Computed values

PBEsol run on NaBaPtH5 (space group Imm2) finished: density = 5.22 g/cm³
r2SCAN+D3 run on Bi2IBr (space group C2/m, #12) finished: density = 6.92 g/cm³
r2SCAN run on CuBe2GaS4 (space group I-42m) finished: density = 3.53 g/cm³, energy above competing phases = 27 meV/atom, cohesive energy = 4.21 eV/atom
r2SCAN+rVV10 run on SrCaCu4Ga2 (space group R-3m, #166) finished: density = 5.54 g/cm³, energy above competing phases = 25 meV/atom, cohesive energy = 3.61 eV/atom, states at Fermi level = 0.44 per eV per atom
r2SCAN run on Lu2Ni5C3 (space group P4/mbm, #127) finished: density = 9.16 g/cm³, energy above competing phases = 4 meV/atom, cohesive energy = 5.82 eV/atom, states at Fermi level = 0.34 per eV per atom
r2SCAN+rVV10 run on Cd3MnS4 (space group P3m1, #156) finished: density = 4.48 g/cm³, energy above competing phases = 13 meV/atom, cohesive energy = 3.32 eV/atom
PBEsol run on RbNa3Mg4F12 (space group Cmcm, #63) finished: density = 3.31 g/cm³
r2SCAN run on Rh2PtSn (space group P4/mmm, #123) finished: density = 13.95 g/cm³, cohesive energy = 5.29 eV/atom, states at Fermi level = 0.73 per eV per atom
vdW-DF-cx run on tin monosulfide (SnS) (space group Pnma, #62) finished: density = 5.33 g/cm³, energy above competing phases = 5 meV/atom; vs observed: density 5.08 g/cm³ (orthorhombic)
r2SCAN+rVV10 run on CsTlI3 (space group Cm, #8) finished: density = 5.07 g/cm³, energy above competing phases = 96 meV/atom, cohesive energy = 2.43 eV/atom, states at Fermi level = 0.09 per eV per atom
r2SCAN run on Ac(CN2)Cl (space group P21/m, #11) finished: density = 5.78 g/cm³, energy above competing phases = -65 meV/atom, cohesive energy = 5.92 eV/atom
r2SCAN run on MgMnB4 (space group Cmmm, #65) finished: density = 3.90 g/cm³, energy above competing phases = 7 meV/atom, cohesive energy = 5.24 eV/atom, states at Fermi level = 0.09 per eV per atom
r2SCAN run on BiGa(PO4)2 (space group C2, #5) finished: density = 4.29 g/cm³, energy above competing phases = 61 meV/atom, cohesive energy = 5.02 eV/atom
r2SCAN run on GaSi2P (space group R3m, #160) finished: density = 3.20 g/cm³, cohesive energy = 3.87 eV/atom, states at Fermi level = 0.259 per eV per atom
r2SCAN+rVV10 run on PdTa2Se5 (space group Cmcm, #63) finished: density = 7.78 g/cm³, energy above competing phases = 27 meV/atom, cohesive energy = 5.12 eV/atom, states at Fermi level = 0.12 per eV per atom
r2SCAN+rVV10 run on K3HgZn2Sb3 (space group Cmcm, #63) finished: density = 4.78 g/cm³, energy above competing phases = 3 meV/atom, cohesive energy = 2.17 eV/atom
r2SCAN+rVV10 run on Y6NiI10 (space group P-1, #2) finished: density = 5.02 g/cm³, energy above competing phases = -8 meV/atom, cohesive energy = 4.08 eV/atom
r2SCAN+rVV10 run on CsCdScTe3 (space group Cmcm, #63) finished: density = 5.33 g/cm³, energy above competing phases = 11 meV/atom, cohesive energy = 3.47 eV/atom
r2SCAN run on Yb2Y2Sb3 (space group I213) finished: density = 7.44 g/cm³, energy above competing phases = 25 meV/atom, cohesive energy = 4.07 eV/atom, states at Fermi level = 0.60 per eV per atom
r2SCAN run on BaHoNi2O6 (space group P4/mmm, #123) finished: density = 7.83 g/cm³, energy above competing phases = 170 meV/atom, states at Fermi level = 0.15 per eV per atom
PBEsol run on SnNb2CCl2 (space group P-3m1) finished: density = 5.59 g/cm³, states at Fermi level = 0.35 per eV per atom
r2SCAN run on Ra3Pt2 (space group R-3m, #166) finished: density = 8.06 g/cm³, energy above competing phases = 33 meV/atom, cohesive energy = 3.81 eV/atom, states at Fermi level = 0.34 per eV per atom
vdW-DF-cx run on rock-salt potassium bromide (space group Fm-3m, #225) finished: density = 2.75 g/cm³, energy above competing phases = -278 meV/atom; vs observed: density 2.75 g/cm³ (cubic, specific gravity)
r2SCAN+rVV10 run on In3SBr7 (space group P3m1, #156) finished: density = 4.86 g/cm³, energy above competing phases = 12 meV/atom, cohesive energy = 2.90 eV/atom
r2SCAN run on Ti3NbGa2 (space group P-3m1, #164) finished: density = 6.46 g/cm³, energy above competing phases = -21 meV/atom, cohesive energy = 4.83 eV/atom, states at Fermi level = 0.73 per eV per atom
r2SCAN run on AgTiO(BO3) (space group P-6) finished: density = 4.64 g/cm³, cohesive energy = 5.89 eV/atom
r2SCAN run on LiScO2 (space group I41/amd) finished: density = 3.44 g/cm³, energy above competing phases = -68 meV/atom, cohesive energy = 6.06 eV/atom
r2SCAN run on MoAlSi (space group Fdd2, #43) finished: density = 5.90 g/cm³, energy above competing phases = 28 meV/atom, cohesive energy = 5.02 eV/atom, states at Fermi level = 0.54 per eV per atom
r2SCAN run on RbPbF3 (space group R3m) finished: density = 5.37 g/cm³, energy above competing phases = 51 meV/atom, cohesive energy = 3.90 eV/atom
r2SCAN+rVV10 run on CsBr4Cl (space group P21/m, #11) finished: density = 3.90 g/cm³, energy above competing phases = 15 meV/atom, cohesive energy = 2.14 eV/atom
r2SCAN run on NbBO4 (space group I41/a, #88) finished: density = 5.68 g/cm³, energy above competing phases = 196 meV/atom, cohesive energy = 6.60 eV/atom; vs observed: NbBO4 (zircon type, I41/amd): density 5.27 g/cm³ (X-ray density)
r2SCAN run on barium tellurite (BaTeO3) (space group R3m, #160) finished: density = 5.98 g/cm³, energy above competing phases = 110 meV/atom, cohesive energy = 4.55 eV/atom